DFT results

* Ca2RuZn3 (space group R-3m): r2SCAN absorption cross section per particle volume (C_abs/V) for a small sphere immersed in water, 400 to 700 nm 16 μm²/μm³, absorption cross section per particle volume (C_abs/V) for a small sphere immersed in water, 700 to 1350 nm 5.0 μm²/μm³
* Y4SiAsSe2 (space group P2/m, no. 10): r2SCAN absorption cross section per particle volume (C_abs/V) for a small sphere immersed in water, 400 to 700 nm 14 μm²/μm³, absorption cross section per particle volume (C_abs/V) for a small sphere immersed in water, 700 to 1350 nm 11 μm²/μm³
* BaMg3Zn (space group P2_1/m, no. 11): r2SCAN absorption cross section per particle volume (C_abs/V) for a small sphere immersed in water, 400 to 700 nm 20 μm²/μm³, absorption cross section per particle volume (C_abs/V) for a small sphere immersed in water, 700 to 1350 nm 4.4 μm²/μm³
* Ba3Pd2Bi4 (space group C2/m): r²SCAN+rVV10 absorption cross section per particle volume (C_abs/V) for a small sphere immersed in water, 400 to 700 nm 18 μm²/μm³, absorption cross section per particle volume (C_abs/V) for a small sphere immersed in water, 700 to 1350 nm 5.9 μm²/μm³
* YCo4Al (space group P-6m2, no. 187): r2SCAN absorption cross section per particle volume (C_abs/V) for a small sphere immersed in water, 400 to 700 nm 19 μm²/μm³, absorption cross section per particle volume (C_abs/V) for a small sphere immersed in water, 700 to 1350 nm 4.3 μm²/μm³
* LaScPt2Zn (space group I-4m2, no. 119): r2SCAN absorption cross section per particle volume (C_abs/V) for a small sphere immersed in water, 400 to 700 nm 19 μm²/μm³, absorption cross section per particle volume (C_abs/V) for a small sphere immersed in water, 700 to 1350 nm 6.9 μm²/μm³
* Mg5Zr (space group C2/m, no. 12): r2SCAN absorption cross section per particle volume (C_abs/V) for a small sphere immersed in water, 400 to 700 nm 11 μm²/μm³, absorption cross section per particle volume (C_abs/V) for a small sphere immersed in water, 700 to 1350 nm 3.9 μm²/μm³
* TiVS4 (space group C2/m, no. 12): r²SCAN+rVV10 absorption cross section per particle volume (C_abs/V) for a small sphere immersed in water, 400 to 700 nm 15 μm²/μm³, absorption cross section per particle volume (C_abs/V) for a small sphere immersed in water, 700 to 1350 nm 5.5 μm²/μm³
* HfFeCoSn (space group F-43m, no. 216): r2SCAN absorption cross section per particle volume (C_abs/V) for a small sphere immersed in water, 400 to 700 nm 10 μm²/μm³, absorption cross section per particle volume (C_abs/V) for a small sphere immersed in water, 700 to 1350 nm 6.3 μm²/μm³
* Pt4InB (space group C2/c): r2SCAN absorption cross section per particle volume (C_abs/V) for a small sphere immersed in water, 400 to 700 nm 20 μm²/μm³, absorption cross section per particle volume (C_abs/V) for a small sphere immersed in water, 700 to 1350 nm 5.9 μm²/μm³
* TaFe4Ni (space group F-43m, no. 216): r2SCAN absorption cross section per particle volume (C_abs/V) for a small sphere immersed in water, 400 to 700 nm 14 μm²/μm³, absorption cross section per particle volume (C_abs/V) for a small sphere immersed in water, 700 to 1350 nm 3.7 μm²/μm³
* Zr3RuO (space group Cmcm, no. 63): r2SCAN absorption cross section per particle volume (C_abs/V) for a small sphere immersed in water, 400 to 700 nm 14 μm²/μm³, absorption cross section per particle volume (C_abs/V) for a small sphere immersed in water, 700 to 1350 nm 5.0 μm²/μm³
* SrLa2Te3 (space group P-3m1, no. 164): r²SCAN+rVV10 absorption cross section per particle volume (C_abs/V) for a small sphere immersed in water, 400 to 700 nm 12 μm²/μm³, absorption cross section per particle volume (C_abs/V) for a small sphere immersed in water, 700 to 1350 nm 21 μm²/μm³
* Mg5Ir2 (space group P6_3/mmc, no. 194): r2SCAN absorption cross section per particle volume (C_abs/V) for a small sphere immersed in water, 400 to 700 nm 18 μm²/μm³, absorption cross section per particle volume (C_abs/V) for a small sphere immersed in water, 700 to 1350 nm 4.9 μm²/μm³
* PdBi4 (space group P4/nbm, no. 125): r²SCAN+rVV10 absorption cross section per particle volume (C_abs/V) for a small sphere immersed in water, 400 to 700 nm 11 μm²/μm³, absorption cross section per particle volume (C_abs/V) for a small sphere immersed in water, 700 to 1350 nm 3.6 μm²/μm³
* Ba2AgO2Cl2 (space group I4/mmm, no. 139): r2SCAN absorption cross section per particle volume (C_abs/V) for a small sphere immersed in water, 400 to 700 nm 7.9 μm²/μm³, absorption cross section per particle volume (C_abs/V) for a small sphere immersed in water, 700 to 1350 nm 20 μm²/μm³
* Sc2Pd4GaAl (space group P-3m1, no. 164): r2SCAN absorption cross section per particle volume (C_abs/V) for a small sphere immersed in water, 400 to 700 nm 20 μm²/μm³, absorption cross section per particle volume (C_abs/V) for a small sphere immersed in water, 700 to 1350 nm 6.2 μm²/μm³
* YCoGa6 (space group P4/mmm): r2SCAN absorption cross section per particle volume (C_abs/V) for a small sphere immersed in water, 400 to 700 nm 12 μm²/μm³, absorption cross section per particle volume (C_abs/V) for a small sphere immersed in water, 700 to 1350 nm 5.2 μm²/μm³
* Mg3Pt2In (space group Fd-3m): r2SCAN absorption cross section per particle volume (C_abs/V) for a small sphere immersed in water, 400 to 700 nm 17 μm²/μm³, absorption cross section per particle volume (C_abs/V) for a small sphere immersed in water, 700 to 1350 nm 4.3 μm²/μm³
* Mg2Zn3Ga4 (space group Fmmm, no. 69): r2SCAN absorption cross section per particle volume (C_abs/V) for a small sphere immersed in water, 400 to 700 nm 4.4 μm²/μm³, absorption cross section per particle volume (C_abs/V) for a small sphere immersed in water, 700 to 1350 nm 1.2 μm²/μm³
* ZrPt9Al2 (space group P4/mmm, no. 123): r2SCAN absorption cross section per particle volume (C_abs/V) for a small sphere immersed in water, 400 to 700 nm 8.7 μm²/μm³, absorption cross section per particle volume (C_abs/V) for a small sphere immersed in water, 700 to 1350 nm 3.4 μm²/μm³
* ScNi6Si6 (space group P6/mmm, no. 191): r2SCAN absorption cross section per particle volume (C_abs/V) for a small sphere immersed in water, 400 to 700 nm 13 μm²/μm³, absorption cross section per particle volume (C_abs/V) for a small sphere immersed in water, 700 to 1350 nm 6.1 μm²/μm³
* CaRh6Sn6 (space group Immm, no. 71): r2SCAN absorption cross section per particle volume (C_abs/V) for a small sphere immersed in water, 400 to 700 nm 16 μm²/μm³, absorption cross section per particle volume (C_abs/V) for a small sphere immersed in water, 700 to 1350 nm 3.3 μm²/μm³
* Y2IrAl4Ge2 (space group I4/mmm): r2SCAN absorption cross section per particle volume (C_abs/V) for a small sphere immersed in water, 400 to 700 nm 12 μm²/μm³, absorption cross section per particle volume (C_abs/V) for a small sphere immersed in water, 700 to 1350 nm 5.8 μm²/μm³